Computed values

Formula & Space group & Case & Method & Remark & Surface formation energy [J/m^2] \\
\hline
In₃Al₂P₂As₃(11-20) surface & R3m & 8.3 Å film & GGA-PBEsol & - & 0.7 \\
In₃Ga₂P₃As₂(11-20) surface & R3m & 8.2 Å film & MACE-MPA-0 (machine-learned potential) & - & 0.5 \\
Ti₂AlC MAX phase(11-20) surface & - & 4.6 Å film & PET-OMAD-S (machine-learned potential) & - & 2.6 \\
CoPtCu5 & Cm & (010) surface, 5.2 Å film & EAM (force field) & - & 2.1 \\
Na₂Ag₃Cl₅(010) surface & C2/m & 3.9 Å film & GGA-PBEsol & - & 0.2 \\
SnHfGe₂(11-20) surface & R3m & 4.3 Å film & PET-OMAD-S (machine-learned potential) & doubtful: the cells may differ in a second way, such as a distortion that only some of them made, so their differences needn't come from the stated change & 0.6 \\
AuAg₃(0001) surface & P6₃/mmc & 9.4 Å film & EAM (force field) & - & 0.9 \\
fluorite-type PtAl₂(111) surface & - & 6.8 Å film & PET-OMat-S (machine-learned potential) & - & 1.1 \\